Calculated properties

According to r²SCAN on r²SCAN+rVV10 geometries, a C atom (in C2H6Ga; bonded to 3 H and Ga; one of 2 alike) of reacted GaMe3 (split into C2H6Ga (on O) and CH3 (on Si)) on amorphous SiO2 bearing 4.1 silicon-bound CH3 groups per square nanometer (adsorption density 0.69 nm⁻²) (remark: one small patch, and a learned potential made the glass; other products may be lower) has a Q_Bader of C (ground state) of -0.40 e, a Q_Bader of C (final state, incl. core-hole charge) of -1.23 e, a Bader electrons gained by the adsorbate upon core-hole creation (overestimates the charge transfer) of 0.14 and an initial-state C 1s CLS range over like atoms (max − min) of 0.11 eV.